formula & system & theory & remark & estimated asymptotic outward kinetic energy of Mo for an initial recoil energy of 10.29 eV [eV] & estimated asymptotic outward kinetic energy of Mo for an initial recoil energy of 11.04 eV [eV] & outward translational energy of desorbed MoH (estimated, 12.99 eV recoil) [eV] \\
\hline
pristine Mo(110) after an uptake of 21.5 H atoms nm⁻² & recoil ejection of MoH from the surface, whole MoH group kicked away from the surface along its normal, ligands shared with neighbours included, 10 Mo-Mo, 3 Mo-H and 1 H-Mo surface bonds, Mo 1.17 Å below the topmost atom, 0.84 nm² slab cell at 0 K & r2SCAN molecular dynamics & not checked against measurements & 0.34 & 1.16 & 2.70 \\